[PW6B95-D3(BJ)//ωB97X-D3(BJ)] product complex of the gas-phase protolysis Rh(cod)Cp + HBr → Rh(cod)Br + CpH, singlet; cod: 1,5-cyclooctadiene (remark: not checked against measurements): enthalpy at 298 K relative to the separated reactants = -21.4 kJ/mol
[PW6B95-D3(BJ)//ωB97X-D3(BJ)] entrance-channel complex of the gas-phase MoO(CH3O)Cl3 + CH3OH → MoO(CH3O)2Cl2 + HCl protolysis, singlet (remark: not checked against measurements): enthalpy at 298 K relative to the separated reactants = -62.1 kJ/mol
[PW6B95-D3(BJ)//ωB97X-D3(BJ)] ligand-exchange intermediate for AlF3(g) + Ga(CH3)3(g) → Al(CH3)F2(g) + Ga(CH3)2F(g), singlet, with both the old and the new bonds (remark: not checked against measurements): enthalpy at 298 K relative to the separated reactants = -118.3 kJ/mol
[ωB97M-V//ωB97X-D3(BJ)] entrance-channel complex of the gas-phase Nb(NH2)3Cl2 + NH3 → Nb(NH2)4Cl + HCl protolysis, singlet (remark: not checked against measurements): enthalpy at 298 K relative to the separated reactants = -82.8 kJ/mol
[PW6B95-D3(BJ)//ωB97X-D3(BJ)] reactant complex of the gas-phase protolysis TaHCp2Cl2 + HCl → TaCp2Cl3 + H2, singlet (remark: not checked against measurements): enthalpy at 298 K relative to the separated reactants = -35.7 kJ/mol
[ωB97M-V//ωB97X-D3(BJ)] the product complex of the gas-phase protolysis Ni(CH2CHCH2)Cp + H2O2 → Ni(OOH)Cp + CH3CHCH2, singlet (remark: not checked against measurements): enthalpy at 298 K relative to the separated reactants = -25.3 kJ/mol
[PW6B95-D3(BJ)//ωB97X-D3(BJ)] the product complex of the gas-phase protolysis Sc(Me-amd)Cp2 + HCl → ScCp2Cl + HMe-amd, singlet; HMe-amd: N,N'-dimethylacetamidine, Me-amd: N,N'-dimethylacetamidinate (remark: not checked against measurements): enthalpy at 298 K relative to the separated reactants = -139.0 kJ/mol
[r²SCAN-D4//ωB97X-D3(BJ)] entrance-channel complex of the gas-phase HfH2I2 + BH3 → HfH3I + BH2I exchange reaction, singlet (remark: not checked against measurements): enthalpy at 298 K relative to the separated reactants = -248.2 kJ/mol
[ωB97M-V//ωB97X-D3(BJ)] post-abstraction complex for Si(OCH3)4 + O → Si(OCH2)(OCH3)3 + OH (gas phase), triplet (remark: not checked against measurements): enthalpy at 298 K relative to the separated reactants = -42.2 kJ/mol
[PBE0-D3(BJ)//ωB97X-D3(BJ)] intermediate of the gas-phase abstraction Ta(CH3)3Cl2 + SiCl3 → Ta(CH3)3Cl + SiCl4, doublet, with both the old and the new bonds, off the path (remark: not checked against measurements; strong spin-orbit coupling is left out): enthalpy at 298 K relative to the separated reactants = -20.7 kJ/mol
[r²SCAN-D4//ωB97X-D3(BJ)] entrance-channel complex of the gas-phase Mo(NH2)2Cl2 + NH3 → Mo(NH2)3Cl + HCl protolysis, triplet (remark: not checked against measurements): enthalpy at 298 K relative to the separated reactants = -118.4 kJ/mol
[r²SCAN-D4//ωB97X-D3(BJ)] reactant complex (RC) for TiBr4 + CH3C(O)OH → Ti(CH3C(O)O)Br3 + HBr (protolysis, gas phase), singlet (remark: not checked against measurements): enthalpy at 298 K relative to the separated reactants = -45.8 kJ/mol
[r²SCAN-D4//ωB97X-D3(BJ)] intermediate of the gas-phase ligand exchange Ru(Me-amd)2(CO)2 + BCl3 → Ru(Me-amd)Cl(CO)2 + BCl2N(C(CH3)(NCH3))(CH3), singlet, with both the old and the new bonds; Me-amd: N,N'-dimethylacetamidinate (remark: not checked against measurements): enthalpy at 298 K relative to the separated reactants = -114.5 kJ/mol
[ωB97M-V//ωB97X-D3(BJ)] the product complex of the gas-phase ligand exchange TaH2(CH3)Cl2 + SiH4 → TaH3Cl2 + SiH3CH3, singlet (remark: not checked against measurements): enthalpy at 298 K relative to the separated reactants = -30.6 kJ/mol
[PBE0-D3(BJ)//ωB97X-D3(BJ)] ligand-exchange intermediate for MoH(O)2Cl(g) + BH3(g) → MoH2(O)2(g) + BH2Cl(g), singlet, whose only reacting bonds are the old Mo-Cl and the new Mo-H, off the path (remark: not checked against measurements): enthalpy at 298 K relative to the separated reactants = -157.6 kJ/mol
[PW6B95-D3(BJ)//ωB97X-D3(BJ)] intermediate of the gas-phase reaction Ru(cyclo[CHCHCHCHN])(EtCp) + Si(NH2)4 → Ru(cyclo[CHCHCHCHN])(NH2) + Si(NH2)3(cyclo[C(CH2CH3)CHCHCHCH]), singlet, with both the old and the new bonds; second reactant: a molecular model of an amino group; surface modeled: silicon nitride (remark: not checked against measurements): enthalpy at 298 K relative to the separated reactants = 207.1 kJ/mol
[PW6B95-D3(BJ)//ωB97X-D3(BJ)] the product complex of the gas-phase ligand exchange Ga(C2H5)3 + Ga(CH3)3 → Ga(C2H5)2(CH3) + Ga(C2H5)(CH3)2, singlet (remark: not checked against measurements): enthalpy at 298 K relative to the separated reactants = -36.4 kJ/mol
[PBE0-D3(BJ)//ωB97X-D3(BJ)] reactant complex of the gas-phase abstraction Rh(Me-amd)(CO)2 + CH3 → Rh(CH3NC(CH2)NCH3)(CO)2 + CH4, doublet; Me-amd: N,N'-dimethylacetamidinate (remark: not checked against measurements): enthalpy at 298 K relative to the separated reactants = -7.0 kJ/mol
[PW6B95-D3(BJ)//ωB97X-D3(BJ)] product complex of the gas-phase protolysis Ta((CH3)3CN)(N(CH3)2)3 + HI → Ta((CH3)3CN)(N(CH3)2)2I + HN(CH3)2, singlet (remark: not checked against measurements): enthalpy at 298 K relative to the separated reactants = -151.4 kJ/mol
[PW6B95-D3(BJ)//ωB97X-D3(BJ)] the reactant complex of the gas-phase protolysis VOCl3 + (CH3)2NNH2 → VO(CH3N(CH3)NH)Cl2 + HCl, singlet (remark: not checked against measurements): enthalpy at 298 K relative to the separated reactants = -65.2 kJ/mol
[PBE0-D3(BJ)//ωB97X-D3(BJ)] entrance-channel complex of the gas-phase SiBr2(CH3)2 + Al(CH3)3 → SiBr(CH3)3 + Al(CH3)2Br exchange reaction, singlet (remark: not checked against measurements): enthalpy at 298 K relative to the separated reactants = -33.4 kJ/mol
[PW6B95-D3(BJ)//ωB97X-D3(BJ)] intermediate species in the gas-phase formation of Mo(SiBrF2)Br3 from MoBr4 and SiF2 via insertion, triplet, with both the old and the new bonds (remark: not checked against measurements): enthalpy at 298 K relative to the separated reactants = -69.2 kJ/mol
[ωB97M-V//ωB97X-D3(BJ)] complex between the products Ru(OH)3F2 and HF of the gas-phase Ru(OH)2F3 + H2O protolysis, doublet (remark: not checked against measurements): enthalpy at 298 K relative to the separated reactants = -75.6 kJ/mol
[ωB97M-V//ωB97X-D3(BJ)] the reactant complex of the gas-phase ligand exchange Pt(CH3)2(cod) + Al(N(CH3)2)3 → Pt(N(CH3)2)(CH3)(cod) + Al(N(CH3)2)2(CH3), singlet; cod: 1,5-cyclooctadiene (remark: not checked against measurements): enthalpy at 298 K relative to the separated reactants = -38.0 kJ/mol